Task: estimate the r²SCAN+rVV10 result for a single Cu adatom on Ta(110) with Bi in a quarter of its top layer (remark: probably depends on the cell's size; the added element's arrangement is assumed).
Answer: nearest-neighbor Ta distance at the saddle point of the minimum-barrier hop 2.42 angstrom, vertical distance above the clean surface's outermost atom at the saddle of the minimum-barrier hop 1.37 angstrom, Bader charge at the saddle point of the lowest-barrier hop -0.30 e and absolute Hirshfeld spin moment of the adatom at the saddle point of the easiest hop 0.00 μ_B